Calculations on the (111) surface of PdTl2Cl6 (space group Fm-3m) (11.2 Å film) with rSCAN (remark: doubtful: it includes the strain energy of another functional's geometry) yield a surface energy of 0.1 J/m².